Simulation summary

compound	symmetry	system	method	remark	result
orthorhombic Cs2Li2SeS(110) surface	Pmma	atoms: as cut	HSE06, as a correction to r2SCAN	-	IP_HSE06 4.59 eV; electron affinity χ calculated with HSE06 1.13 eV
monoclinic Ca9Y2O12	C2/m	-	DFT-HSE06	-	V/N 14.4 A^3/atom
MnGeO4	Cmmm	-	DFT-HSE06	-	theoretical energy gap 2.19 eV
cubic ThHf7C8(100) surface	Fm-3m	-	DFT-r2SCAN	on the HfC side of (100), nearest to C and Hf	final-state energy for CH4 dissociation onto adjacent sites (r2SCAN) 0.04 eV